First-principles data

HfCl<sub>4</sub>(ads) on β-Si<sub>3</sub>N<sub>4</sub>(0001), surface termination 6.0 OH/nm² + 6.0 NH/nm², non-dissociative adsorption, θ = 0.67 nm⁻² / RPBE-D3//r2SCAN+rVV10 (remark: not checked against measurements; the surface is metastable, as it has a lower form; a bond of the surface opens) / adsorption energy (negative if bound): -1.12 eV
TiCl<sub>4</sub> on a free-standing MoSe<sub>2</sub> monolayer, non-dissociative adsorption, θ = 0.66 nm⁻² / r2SCAN+rVV10 (remark: not checked against measurements) / adsorption energy (negative if bound): -0.42 eV